Q: What does PBEsol give for ZnMg₇ (No. 225)?
A: The bulk modulus is 39 GPa.

Q: What does LDA give for Ba2CdSeO6 (Fm-3m)?
A: The volume is 13 Å³ per atom.

Q: What does HSE06 give for Cu₂CaSiS₄ (No. 121) (+1.6% uniaxial strain along [100])?
A: The lowest optical phonon at the zone centre (negative if imaginary) is 70.38 cm⁻¹.

Q: What does PBEsol give for Nb₂VZrN₄ (No. 25) (on the lattice of ZrTaNb2N4)?
A: The electron-phonon coupling constant λ is 0.565 and the electrons' mean free path at 300 K is 2.969 nm.

Task: estimate the MS2 result for SrCoO6Br (P312).
Answer: calculated band gap 1.4 eV

Q: What does HSE06 give for CuRh₂Ti (No. 123)?
A: The bulk modulus is 219 GPa.

Task: estimate the r2SCAN result for In₃AuAs₂Te₂ (No. 115).
Answer: volume 31 Å³ per atom

Q: What does r2SCAN give for TaV₂TiC₄ (No. 25)?
A: The volume is 10 Å³ per atom.

Task: estimate the HSE06 result for LiCa4P3N6 (Im-3m).
Answer: volume 15 Å³ per atom

Task: estimate the r2SCAN result for Pb₂CaF₆ (No. 71) (on the lattice of SrPb2F6).
Answer: static dielectric constant 29

Task: estimate the PBEsol result for Ga₃Zn₃Mo (No. 166).
Answer: elastic constant C33 207.7 GPa, elastic constant C44 57.28 GPa, Poisson's ratio (Hill average) 0.258, longitudinal speed of sound in a polycrystal 5.229 km/s, transverse speed of sound in a polycrystal 2.984 km/s and elastic Debye temperature 393.9 K

Task: estimate the MACE-MPA-0 (machine-learned potential) result for Al₄Cu₂Ag (No. 139) (remark: without LO-TO splitting).
Answer: highest zone-center phonon frequency 342 cm⁻¹

Task: estimate the r2SCAN result for SnHgSr (No. 186) (+2% uniaxial strain along [0001], other dimensions held).
Answer: mean distance to the nearest neighbour 3.058 Å, shortest distance from Sr to its first shell of neighbours 3.355 Å and longest distance from Sr to its first shell of neighbours 4.262 Å

Q: What does PET-OMAD-S (machine-learned potential) give for RhPtMo₆ (No. 200)?
A: The volume is 15 Å³ per atom.

Q: What does PET-OMat-S (machine-learned potential) give for Pt₂KAs₂ (No. 139)?
A: The volume is 24 Å³ per atom.

Q: What does PBEsol give for Ti2CuAl5 (P4/mmm)?
A: The calculated band gap is 0.0 eV.